Simulation summary

formula, symmetry, system, functional, electronic density of states near the Fermi level (within about 0.4 eV) [states/eV per atom]
La3Cu3Al, P21/m, "neutral Cu vacancy (9-fold site), 28-atom cell", GGA-PBEsol, 0.955
Ge3 Nb4 W1, #15, "neutral germanium monovacancy (next to 8 Nb and 2 W), 32-atom cell", HSE, 0.434